Computed values

Calculations on Zn on Cu's site in CuAl2 (space group I4/mcm) with RPBE (remark: not checked against measurements) yield a formation energy relative to that of Zn's most stable site (extreme Cu-rich limit, where a native defect costs no energy) of 0.70 eV, a formation energy relative to that of Zn's most stable site (extreme Al-rich limit, where a native defect costs no energy) of 0.00 eV and a formation energy relative to that of Zn's most stable site (chemical potentials midway between their two extremes) of 0.14 eV. Calculations on Zn at the Co position in CoSi2 (space group Fm-3m) with DFT (PBEsol) (remark: not checked against measurements) yield a formation energy relative to that of Zn's most stable site (extreme Co-rich limit, where a native defect costs no energy) of 0.27 eV, a formation energy relative to that of Zn's most stable site (extreme Si-rich limit, where a native defect costs no energy) of 0.00 eV and a formation energy relative to that of Zn's most stable site (chemical potentials midway between their two extremes) of 0.00 eV.